DFT (PBEsol) predicts that ordered Cd0.125Hg0.375Zn0.5Se (P3m1, #156) (remark: without LO-TO splitting) has a maximum zone-center phonon frequency (no LO-TO splitting) of 226 cm⁻¹.
DFT (r2SCAN) predicts that PtCo3Al4 (P4/mmm, #123) (remark: without LO-TO splitting) has a maximum zone-center phonon frequency (no LO-TO splitting) of 416 cm⁻¹.
PET-MAD-S 1.6 (machine-learned potential) gives Ag5Cu (P-3m1, #164) (remark: without LO-TO splitting) a maximum zone-center phonon frequency (no LO-TO splitting) of 194 cm⁻¹.
GFN1-xTB (tight binding) gives ordered Sn0.25Si0.75 (P-4m2, #115) (remark: without LO-TO splitting) a maximum zone-center phonon frequency (no LO-TO splitting) of 455 cm⁻¹.
vdW-DF2 predicts that WAl (Fd-3m, #227) (remark: without LO-TO splitting) has a maximum zone-center phonon frequency (no LO-TO splitting) of 313 cm⁻¹.
DFT (PBEsol) predicts that Mn2OsSi (Pmmm, #47) (in the unit cell of Mn2FeSi) (remark: without LO-TO splitting) has a maximum zone-center phonon frequency (no LO-TO splitting) of 479 cm⁻¹.
DFT (r2SCAN) predicts that ordered Sc2Se2.5S0.5 (Pm, #6) (remark: without LO-TO splitting) has a maximum zone-center phonon frequency (no LO-TO splitting) of 336 cm⁻¹.
SevenNet-0 (machine-learned potential) predicts that Cu2MnSnTeSe3 (Cm, #8) (remark: without LO-TO splitting) has a maximum zone-center phonon frequency (no LO-TO splitting) of 195 cm⁻¹.
r2SCAN+D3(BJ) gives Mo3S2SeTe3 (Cm, #8) (under an applied pressure of 6 GPa) (remark: without LO-TO splitting) a maximum zone-center phonon frequency (no LO-TO splitting) of 421 cm⁻¹.
PET-OMAD-S (machine-learned potential) predicts that Zn3PdAg (C2/c, #15) (under an applied pressure of 5 GPa) (remark: without LO-TO splitting) has a maximum zone-center phonon frequency (no LO-TO splitting) of 240 cm⁻¹.
WC predicts that ordered Cd0.5Hg0.5S0.5Te0.5 (Pmm2, #25) (remark: without LO-TO splitting) has a maximum zone-center phonon frequency (no LO-TO splitting) of 268 cm⁻¹.
hybrid DFT (HSE06) predicts that MoNi (Pmma, #51) (remark: without LO-TO splitting) has a maximum zone-center phonon frequency (no LO-TO splitting) of 253 cm⁻¹.